Simulation summary

bare Mo(110) versus amorphous SiO2 with 4.1 OH per nm², initial uptake of bis(acetylacetonato)dicarbonylruthenium with no inhibitor, precursor at 10 Pa by transition-state theory on rev-vdW-DF2//r2SCAN+rVV10 (no better than guessing on published processes) (remark: this method missed its lab check on sticking probabilities; first steps on ideal surfaces, not a film's selectivity; one patch of a glass that a learned potential made; the slab has a lower form; this approach missed its lab check on selectivity; uptake on Mo(110) may be too high; uptake on SiO2 is rough) → log10 of the uptake rate on Mo(110) over that on SiO2 (250 °C) 11.5, log10 of the uptake rate on Mo(110) over that on SiO2 (350 °C) 10.0